DFT results

intermetallic La₆AgAu₃ (space group P2₁/m, no. 11) by DFT-r2SCAN => 5d orbital population per Au atom (occupied states) 9.5, EF-referenced center of mass of the occupied Au 5d partial DOS -5.02 eV
SrY₂F₈ (strontium yttrium fluoride) (space group P4/mmm, no. 123) by DFT-r2SCAN => formation energy per atom -4.34 eV per atom